Calculated properties

## unsupported (001) nanosheet comprising 2 cationic layers of orthorhombic Pca21-ZrO$_{2}$, c-axis polarization, 27 Å² cell, 2 H$_{2}$O added to each surface, 1 H⁺ relocated from the positively poled to the negatively poled surface
LDA on r2SCAN+rVV10 geometries results
remark: not checked against measurements
surface energy (mean of both faces, relative to the crystal and free H2O at 0 K): -0.59 J/m²
energy measured from the monoclinic (P21/c) bulk and a reservoir of free H$_{2}$O at 0 K: -449.6 meV per cation
bulk energy of the parent phase with respect to monoclinic P21/c bulk: 40.1 meV per cation

## tetragonal (P42/nmc) ZrO2 with Sc on 6.25% of the cation sites and F on 3.12% of the anion sites, stress-free, one quasi-random Zr30Sc2O62F2 cell
r2SCAN meta-GGA results
remark: not checked against measurements
pseudocubic short-axis length: 5.095 Å
intermediate pseudocubic lattice constant: 5.095 Å
pseudocubic long-axis length: 5.226 Å